DFT results

| crystal | symmetry | case | functional | enthalpy difference with respect to the P63/mmc structure [meV per atom] |
|---|---|---|---|---|
| tetragonal ScRbO2 | P4/nmm, No. 129 | at 3 GPa | RPA@r2SCAN | 106.3 |